DFT results

Calculations on an added Os atom in TiB2 (P6/mmm) (having taken the site of one B, which it pushed off) with r²SCAN yield a partial charge on osmium from Bader analysis of -1.23 e, an Os magnetic moment of 0 Bohr magnetons, a V_rel of 26.8 Å³, a shortest osmium-boron distance of 1.96 Å and a shortest osmium-titanium distance of 2.54 Å.